First-principles data

Formula & Symmetry & System & Method & Remark & Surface energy per unit area [J m⁻²] & observed \\
\hline
GaAlN$_2$(1 1 0) slab & P4/mmm & 6.2 Å slab & DFT-PBE & doubtful: it includes the strain energy of another functional's geometry & 0.9 & - \\
HfTiNbN$_3$(1 1 0) slab & I4mm & 6.6 Å slab & MACE-MPA-0 (machine-learned potential) & - & 1.2 & - \\
Pt$_3$Au(0 0 1) slab & C2/c & 9.1 Å slab & DFT-PBE & doubtful: it includes the strain energy of another functional's geometry & 1.1 & - \\
MnSnGe(1 0 0) slab & P4/nmm & 8.6 Å slab & SevenNet-0 (machine-learned potential) & not the ground state & 0.5 & - \\
SnSi$_5$C$_6$(10$\bar{1}$0) slab & P31m & 9.5 Å slab & DFT (LDA) & - & 2.8 & - \\
ruthenia (RuO$_2$) & P4$_2$/mnm & (0 0 1) face, 6.2 Å slab & CHGNet 0.3.0 (machine-learned potential) & - & 1.1 & - \\
SnGeSeTe(11$\bar{2}$0) slab & R3m & 8.4 Å slab & WC & doubtful: it includes the strain energy of another functional's geometry & 0.3 & - \\
epsilon-titanium(II) oxide(10$\bar{1}$0) slab & - & 15.6 Å slab & PET-OMat-S (machine-learned potential) & - & 1.5 & - \\
NbTiN$_2$(10$\bar{1}$0) slab & P$\bar{3}$m1 & 10.1 Å slab & DFT-r2SCAN & doubtful: it includes the strain energy of another functional's geometry & 1.9 & - \\
Sr3Hg2 & P4/mbm & (100) surface, 4.6 Å film & r2SCAN+SOC & doubtful: it includes the strain energy of another functional's geometry & 0.6 & - \\
face-centered cubic elemental ruthenium(1 1 1) slab & - & 8.7 Å slab & DFT-PBEsol & - & 2.8 & - \\
scheelite-type lutetium vanadate(0 0 1) slab & I4$_1$/a & 5.5 Å slab & DFT-PBEsol & - & 0.7 & - \\
Ga$_2$NP(1 0 0) slab & Pmn2$_1$ & 7.0 Å slab & DFT-r2SCAN & doubtful: it includes the strain energy of another functional's geometry & 0.6 & - \\
HfZrC$_2$(1 1 0) slab & P4/mmm & 4.6 Å slab & PET-OMAD-S (machine-learned potential) & - & 1.8 & - \\
RuIr(1 1 0) slab & P4/mmm & 5.7 Å slab & DFT-PBE & - & 3.1 & - \\
HfO2 & Pca21 & (100) surface, 5.2 Å film & DFT-PBEsol & - & 1.4 & - \\
Mg3Sn & Pm-3m & (111) surface, 12.8 Å film & DFT (LDA) & doubtful: it includes the strain energy of another functional's geometry & 0.6 & - \\
rhombohedral Bi & R-3m & (10-11) surface, 11.3 Å film & DFT-PBE & - & 0.3 & Bi (phase not stated): mean surface energy = 0.55 J/m² (523 K, approximate value) \\
AgFeAs(0 0 1) slab & P4/nmm & 6.1 Å slab & revPBE & doubtful: it includes the strain energy of another functional's geometry & 0.5 & - \\
omega-phase zirconium(0001) slab & - & 8.4 Å slab & PET-MAD-S 1.6 (machine-learned potential) & - & 2.2 & Zr (α (hcp), P63/mmc): mean surface energy = 1.9 J/m² \\
Mg$_3$Zn$_2$O$_5$(1 1 0) slab & I4/mmm & 4.2 Å slab & WC & doubtful: it includes the strain energy of another functional's geometry & 1.1 & - \\
NaMo$_3$S$_3$(0001) slab & P6$_3$/m & 11.1 Å slab & WC & doubtful: it includes the strain energy of another functional's geometry & 1.1 & - \\
Li3As & Fm-3m & (110) surface, 19.5 Å film & TPSS & doubtful: it includes the strain energy of another functional's geometry & 0.7 & - \\
silicon(IV) oxide (SiO$_2$) & C222$_1$ & (1 1 0) face, 8.8 Å slab & DFT-PBE & - & 1.5 & SiO2 (phase not stated): mean surface energy = 0.287 J/m² (surface free energy in vacuo) \\
anti-CdCl2-type Cs2O & R-3m & (11-20) surface, 6.2 Å film & optB88-vdW & doubtful: it includes the strain energy of another functional's geometry & 0.4 & - \\
BaSrO2 & P4/mmm & (110) surface, 8.2 Å film & rigid-ion Morse (force field) & - & 0.5 & - \\
MoCr$_2$Si$_6$(0 0 1) slab & C222 & 19.3 Å slab & PET-OMat-S (machine-learned potential) & - & 1.6 & - \\
K3AuGe4 & Pmmn & (100) surface, 13.1 Å film & DFT-r2SCAN & doubtful: it includes the strain energy of another functional's geometry & 0.4 & - \\
Nb2WCN2 & Amm2 & (010) surface, 13.3 Å film & DFT-PBE & - & 2.9 & - \\
MgZnSe$_2$(11$\bar{2}$0) slab & P3m1 & 6.2 Å slab & r2SCAN+D4 & doubtful: it includes the strain energy of another functional's geometry & 0.5 & - \\
YSc2In2N5 & C2/m & (100) surface, 9.5 Å film & DFT-PBEsol & doubtful: it includes the strain energy of another functional's geometry & 2.2 & - \\
Au$_5$CuSn$_6$(10$\bar{1}$0) slab & P$\bar{3}$m1 & 3.7 Å slab & DFT-r2SCAN & doubtful: it includes the strain energy of another functional's geometry & 0.6 & - \\